Simulation summary

We ran DD-PBE0 on interstitial H in amorphous In-Ga-Zn oxide (In:Ga:Zn = 2:2:1) (168-atom sample no. 7) (remark: a learned potential made the glass; the activation energy is too high, to judge by measurements) and found that its long-range migration barrier from the deepest site (charge +1) is 1.34 eV.

When the reaction Ru(CH3NC(CH2)NCH3)(Me-amd)(CO)2* → Ru(Me-amd)(CO)2* + CH3NC(CH2)NCH3* on Ru(10-11) (Me-amd: N,N'-dimethylacetamidinate) is calculated with rev-vdW-DF2 (remark: this method puts whole depositions too far uphill), the reaction energy (each species adsorbed separately) is -0.88 eV.